First-principles data

dissociation of adsorbed HI into adsorbed H and I on Rh(111) with 3.0 preadsorbed PF₃ per nm², surface cell area 1.01 nm² / r2SCAN+rVV10//rev-vdW-DF2 (remark: the same calculation in rev-vdW-DF2 missed its lab check on clean surfaces' barriers; any barrier to entering the layer is left out; the saddle is mainly another motion than the bond's breaking; the slab's lower magnetic state isn't used) / transition-state energy relative to the gas-phase reactant -0.97 eV
the reaction CH3CH2I* → CH2CH2I* + H* on Ir(111) precovered with 2.9 PF3 per nm², 1.03 nm² cell / RPBE//rev-vdW-DF2 (remark: any barrier to entering the layer is left out) / transition-state energy relative to the gas-phase reactant 1.44 eV